Simulation summary

rev-vdW-DF2 gives the surface reaction Ru(acac)3(ads) → Ru(acac)2(ads) + acac(ads) on Ru(0001) at an initial H coverage of 7.5 nm⁻² (1.59 nm² cell, acac: acetylacetonate) (remark: this method missed its lab check on clean surfaces' barriers; DFT didn't follow the whole path; the clean surface's value is doubtful) an energy of the transition state less that on the clean surface, both relative to the gas of 0.37 eV.
HSE06 + Boltzmann transport with a constant mean free path predicts that SrNiGe2 [Cmcm] (r2SCAN cell and atomic positions, with b > a > c) (remark: not checked against measurements) has a transverse orbital magnetoresistance Δρ/ρ (averaged over three axes, with field times mean free path at 100 T nm) of 1.6 %, a transverse orbital magnetoresistance Δρ/ρ (averaged over three axes, with field times mean free path at 1000 T nm) of 40 %, a longitudinal orbital magnetoresistance Δρ/ρ (averaged over three axes, with field times mean free path at 100 T nm) of 0.60 % and a longitudinal orbital magnetoresistance Δρ/ρ (averaged over three axes, with field times mean free path at 1000 T nm) of 13 %.
transition-state theory with Eckart tunneling on ωB97M-V//ωB97X-D3(BJ) predicts that the gas-phase abstraction Ir(EtCp)(chd) + CH3 → Ir(cyclo[CH2CHCHCHCHCH])(EtCp) + CH4 (chd: 1,3-cyclohexadiene) (remark: not checked against measurements) has a log10 of the rate constant in cm³ molecule⁻¹ s⁻¹ (100 °C, high-pressure limit) of -17.9, a log10 of the rate constant in cm³ molecule⁻¹ s⁻¹ (200 °C, high-pressure limit) of -17.1, a log10 of the rate constant in cm³ molecule⁻¹ s⁻¹ (300 °C, high-pressure limit) of -16.4 and a log10 of the rate constant in cm³ molecule⁻¹ s⁻¹ (400 °C, high-pressure limit) of -16.0.
PBEsol predicts that Li and P co-doped wurtzite AlN (12.5% and 12.5% of cation sites, respectively) (0 GPa, Al36Li6P6N48 quasirandom supercell, single configuration) (remark: not checked against measurements) has a lattice constant a of 3.102 Å and a lattice constant c of 4.949 Å.
non-spin-polarized r2SCAN+rVV10//rev-vdW-DF2 in VASP gives the reaction cyclo[CH(SiCl2)CHCHCHCH]* → cyclo[CH(SiCl)CHCHCHCH]* + Cl* on CoSi2(111) (remark: the same calculation in rev-vdW-DF2 missed its lab check; these minima needn't be the lowest) a forward barrier from the local minimum just before the transition state of 0.280 eV and a reverse barrier from the local minimum just after the transition state of 0.396 eV.
ωB97X-D3(BJ) predicts that gaseous MgH⁺ (singlet, cation of: magnesium monohydride) has a Mg-H distance of 1.649 Å.
r2SCAN+rVV10 predicts that the reaction MoOF3* + H2 → MoHF3(OH)* on model SiOCH surface (methylated a-SiO2, 2.8 Si-CH3 and 1.4 OH per nm²) bearing O-MoOF3* formed from O-H* and MoOF4 with release of HF (1.45 nm² periodic slab model) (remark: not checked against measurements; one patch of a glass that a learned potential made; the adsorbed and transition states count from slightly different forms of the surface; the reference surface relaxed to a lower form; the slab may have a lower form) has an activation barrier (from the adsorbed state) of 2.11 eV.
scalar-relativistic r2SCAN predicts that an isolated pair of neutral Ir and Au atoms (lowest electronic state found, positive if the Au end is positive) has a dipole moment (1.6 Å apart) of 0.68 D, a dipole moment (1.8 Å apart) of 0.97 D, a dipole moment (2 Å apart) of 0.15 D, a dipole moment (2.2 Å apart) of 0.03 D and a dipole moment (2.4 Å apart) of -0.14 D.
harmonic transition-state theory on RPBE//rev-vdW-DF2 predicts that the reaction Al(N(CH3)2)2(MeCp)* → Al(N(CH3)2)2* + (MeCp)* on Al/Sc-terminated Al3Sc(111) has a log10 of the forward rate constant in s⁻¹ (200 °C) of 11.9, a log10 of the forward rate constant in s⁻¹ (300 °C) of 12.3, a log10 of the forward rate constant in s⁻¹ (400 °C) of 12.6, a log10 of the backward rate constant in s⁻¹ (300 °C, per site at unit coverages) of 0.7 and a log10 of the reaction probability per collision from the gas (300 °C) of -8.3.
LAK on r2SCAN geometries predicts that a Zn atom (bonded to 4 O; 3.07 Å from the defect) at an O vacancy holding two H (charge 0; as two H on metals; the missing O was bonded to 2 Ga and 1 Zn; nearest metals Ga at 1.7 Å, Ga at 1.9 Å, Zn at 2.0 Å, Zn at 3.8 Å and In at 3.9 Å) in amorphous InGaZnO4 (remark: such values missed their lab check; a learned potential made the glass; the sign means little, as η is near 1) has a quadrupole coupling C_Q of ⁶⁷Zn of -25.0 MHz.
HISS gives Nb on Hf's site in monoclinic HfO2 [P21/c] (net spin 0 μB at charge +1 and 1 μB at charge 0) (remark: the host also self-traps holes; such barriers missed their lab check, and real ones can be far lower) a Marcus capture barrier (hole capture at charge 0) of 2.40 eV.
r2SCAN gives O-vacancy defect near the interface of an amorphous HfO2 film on amorphous Al2O3 (a-HfO2 side, 3.0 Å from interface 2, site with 2 Hf nearest neighbors) (remark: one site in one model; the same calculation in HSE06 missed its lab check) a transition level above valence band of amorphous HfO2 (+1/0) of 3.49 eV.
ωB97M-V//PBE0-D3(BJ) gives the gas-phase reaction CoMe(CO)4 → Co(CO)4 + Me (remark: unsure, as CCSD(T) disagrees) a bond dissociation enthalpy at 298 K of 161.4 kJ/mol, a Gibbs energy of reaction at 298 K and 1 bar of 110 kJ/mol, a Gibbs energy of reaction at 500 K and 1 bar of 75 kJ/mol and a Gibbs energy of reaction at 700 K and 1 bar of 40 kJ/mol.
HSE06 gives a defect pair of a N-on-O antisite and a vacant O site in sinoite (Si2N2O) (charge +2, spin 1/2, about Cs symmetry, nucleus: Si with 1 O at 1.62 Å and 3 N at 1.72 to 1.73 Å, 3.22 Å from the atom with the most spin, mean of 2 alike) (remark: the isotropic part lacks core polarization) a principal ²⁹Si hyperfine value (smallest in size) of 0.85 MHz, a principal ²⁹Si hyperfine value (middle in size) of 1.85 MHz and a principal ²⁹Si hyperfine value (largest in size) of 2.06 MHz.
LC-ωPBE-D3(BJ)/SMD//B3LYP-D4 gives the aqueous-phase oxidation of GeH(SiH3)F-SiH3 (a cluster representing SiGe) at the Ge-Si bond by the HO2⁻ ion (3 extra explicit H2O, [etchant] = 1 M, multistep oxidation, not the lowest path found) (remark: this method missed its lab check; ωB97M-V's barriers for Ge and SiGe are far above those from measured etch rates) a Gibbs energy barrier at 25 °C (largest rise from the reactants or any minimum reached first) of 70.5 kJ/mol.
r2SCAN+rVV10 predicts that the reaction Si-N + H2O → Si-OH + H-N of one molecule with one Si-N bond in Si4O5N2 in non-crystalline form (at one 1.76 Å bond picked as typical, with the attacked Si bonded to 3 O and 1 N, and the leaving N to 3 Si at angles of 111° and 119° to the bond, at the transition state) (remark: a learned potential made the glass; the highest of 2 saddles) has an imaginary wavenumber with the rest of the glass held still of 245 cm-1, a distance from the attacked Si to the leaving N of 1.96 Å, a distance from the attacked Si to the molecule's O of 2.00 Å, a distance from the molecule's O to the transferred H of 1.38 Å and a distance from the leaving N to the transferred H of 1.14 Å.